[r2SCAN+rVV10] amorphous Al2O3-Y2O3 (molar ratio 66:34) (remark: a learned potential made the glass): ε_∞ = 3.20, static dielectric constant κ = 13.4
[DFT-HSE06] amorphous Al42.86N14.29O42.86, F(O) (remark: this method failed its lab check in oxides; a learned potential made the glass): standard deviation of the thermodynamic transition level ε(0/-1) with respect to the VBM, over sites = 0.32 eV
[DFT-r2SCAN] amorphous SiO2, interstitial Ti, mean over sites, Fermi level at the valence band's top, against ω-Ti (remark: the same calculation in HSE06 failed its lab check; a learned potential made the glass): defect formation energy E_f in the +2 charge state = -4.23 eV, defect formation energy E_f in the +1 charge state = -1.10 eV, defect formation energy E_f in the 0 charge state = 2.95 eV
[r2SCAN+rVV10] amorphous In0.79Ga0.21O1.5 (remark: a learned potential made the glass): harmonic phonon specific heat at 100 K = 0.170 J/g·K, harmonic phonon specific heat at 150 K = 0.247 J/g·K, harmonic phonon specific heat at 200 K = 0.306 J/g·K, harmonic phonon specific heat at 250 K = 0.349 J/g·K, harmonic phonon specific heat at 300 K = 0.379 J/g·K, harmonic phonon specific heat at 400 K = 0.417 J/g·K
[r2SCAN+rVV10] amorphous SnO2-ZrO2 (molar ratio 71:29) (remark: a learned potential made the glass): ε_∞ = 4.32, static dielectric constant κ = 15.8
[r2SCAN+rVV10] amorphous ZrO2-Ta2O5 (molar ratio 83:17) (remark: a learned potential made the glass; this method failed its lab check; its conductivities tend to be low): κ_AF(600 K) = 1.07 W/mK
[r2SCAN+rVV10] amorphous Se47Ge31Sb22 (remark: a learned potential made the glass; this method failed its lab check; its conductivities tend to be low): κ_AF(600 K) = 0.175 W/mK
[DFT-r2SCAN] amorphous Zr73Al27 (remark: a learned potential made the glass): harmonic phonon specific heat at 500 K = 0.330 J/g·K, harmonic phonon specific heat at 600 K = 0.332 J/g·K